First-principles data

When the reaction O-H* + HfCpCl3 → O-HfCl3* + CpH (HfCpCl3 = trichloro(cyclopentadienyl)hafnium) at a full inhibitor layer of (dimethylamino)trimethylsilane (bound by SiMe3(NMe2) + H* → SiC3H9* + C2H7N; 2.8 per nm²), less one molecule per cell, on amorphous SiO2 surface bearing 4.1 OH groups per nm² (surface cell area 1.45 nm², p = 10 Pa) is calculated with transition-state theory on optB88-vdW//r2SCAN+rVV10 (remark: not checked against measurements; one patch of a glass that a learned potential made; the slab has a lower form; with estimated vibrations), the log10(k/s⁻¹) from the adsorbed state at 250 °C is -1.4.
When the reaction [CH3O3S]* + HfCl4 → Cl* + [CH3O3S]HfCl3 at a full inhibitor layer of methanesulfonic acid (bound by MeSO3H + NH2* → CH3SO3* + NH3; 3.4 per nm²), less one molecule per cell, on amorphous Si3N4, surface groups: 4.3 NH2/nm² + 4.3 NH/nm² (surface cell area 1.16 nm², p = 10 Pa) is calculated with transition-state theory on HSE06-D3(BJ)//r2SCAN+rVV10 (remark: not checked against measurements; its edge-sharing tetrahedra may be unusually reactive; one patch of a glass that a learned potential made; the slab has a lower form; with estimated vibrations), the log10(k/s⁻¹) from the adsorbed state at 250 °C is -5.8.